Calculated properties

SevenNet-0 (machine-learned potential) gives BaAg2MnS4 (space group I222) (remark: doubtful: it relaxed to a cell whose proportions differ from the given one's by over 8%) a lowest ω_opt(Γ) (< 0 if imaginary) of 32.19 cm^-1. MACE-MPA-0 (machine-learned potential) gives Mn2Fe5Pd3 (space group P2/m) a lowest ω_opt(Γ) (< 0 if imaginary) of 56.73 cm^-1. DFT-PBEsol predicts that Cs2ZnSi (space group Cmcm) has a lowest ω_opt(Γ) (< 0 if imaginary) of 33.60 cm^-1. SevenNet-0 (machine-learned potential) predicts that Ti2Rh2Co2ZnAl (space group P-4m2) has a lowest ω_opt(Γ) (< 0 if imaginary) of 47.77 cm^-1. DFT-HSE06 gives Ca2MgAg4Al3 (space group P-4m2) a lowest ω_opt(Γ) (< 0 if imaginary) of 48.55 cm^-1. SevenNet-0 (machine-learned potential) predicts that Sc3IrO (space group R-3c) has a lowest ω_opt(Γ) (< 0 if imaginary) of 12.76 cm^-1. SevenNet-l3i5 (machine-learned potential) gives MgHg3S2Se2 (space group R3m) a lowest ω_opt(Γ) (< 0 if imaginary) of 21.49 cm^-1. EAM (force field) gives Fe3Co2Pt4Ni3 (space group P2/m) a lowest ω_opt(Γ) (< 0 if imaginary) of 47.67 cm^-1. DFT-PBEsol gives Y3Cu4As4 (space group Immm) a lowest ω_opt(Γ) (< 0 if imaginary) of 25.25 cm^-1. GFN1-xTB (tight binding) gives TiPt2S2Se4 (space group P3m1) (remark: doubtful: it relaxed to a cell whose proportions differ from the given one's by over 8%) a lowest ω_opt(Γ) (< 0 if imaginary) of -41.59 cm^-1. PET-OMat-S (machine-learned potential) predicts that SrPbZn2Cl8 (space group I-4) has a lowest ω_opt(Γ) (< 0 if imaginary) of 41.30 cm^-1. DFT-PBEsol predicts that SiSn (space group P-3m1) has a lowest ω_opt(Γ) (< 0 if imaginary) of 43.85 cm^-1.